r2SCAN ΔSCF on r2SCAN+rVV10 geometries gives a C atom (bonded to 3 H and C; one of 3 alike) of intact adsorbed tBuNH2 on clean Mo(110) surface (adsorbate coverage of 0.89 per nm²) (remark: not checked against measurements) a core-level C 1s binding-energy shift (relative to C bonded to 3 H and C in gaseous tBuNH2, after adding the adsorbate-free surface's work function) of -0.77 eV, an initial-state part of the C 1s shift (relative to C bonded to 3 H and C in gaseous tBuNH2, after adding the adsorbate-free surface's work function) of 1.62 eV and a final-state (screening) part of the C 1s shift (relative to C bonded to 3 H and C in gaseous tBuNH2, after adding the adsorbate-free surface's work function) of -2.39 eV.
HSE06 ΔSCF on r2SCAN+rVV10 geometries predicts that a C atom (in C4H8O; bonded to 2 H and 2 C; one of 2 alike) of reacted butanal (inserted into a surface Si-N bond) on a-Si3N4 with 4.3 NH2/nm² and 4.3 NH/nm² (adsorbate coverage of 0.86 per nm²) (remark: not checked against measurements; one small patch, and a learned potential made the glass; the surface is metastable, as it has a lower form; other products may be lower) has a core-level C 1s binding-energy shift (relative to C bonded to 2 H and 2 C in gaseous butanal, a mean over 2 such atoms) of -1.93 eV.
HSE06 ΔSCF on r2SCAN+rVV10 geometries gives a C atom (in C2H6In; bonded to 3 H and In; C-In 2.17 Å) of the adsorbed product of the step O-H* + InMe3 → O-InMe2* + CH4 on (111) facet of In2O3 in the bixbyite structure, hydroxylated to 3.4 bridging OH per nm² (adsorbate coverage of 0.56 per nm²) (remark: not checked against measurements; the product may have lower forms) a shift in carbon 1s binding energy from that of carbon bonded to 3 H and In in trimethylindium vapour of -1.00 eV.
PBEsol ΔSCF on r2SCAN+rVV10 geometries predicts that a C atom (in C9H24N3Zr; bonded to 3 H and C; one of 3 alike) of the adsorbed product of the step O-H* + Zr(NEtMe)4 → O-Zr(NEtMe)3* + HNEtMe on hydroxyl-covered hexagonal La2O3(0001) bearing 10.0 OH groups per square nanometer (adsorbate coverage of 0.83 per nm²) (remark: not checked against measurements; one of several forms of this termination; the surface is metastable, as it has a lower form; the product may have lower forms; a little less sure, as it converged slowly) has a core-level C 1s binding-energy shift relative to C bonded to 3 H and C in gaseous Zr(NEtMe)4 of -1.29 eV.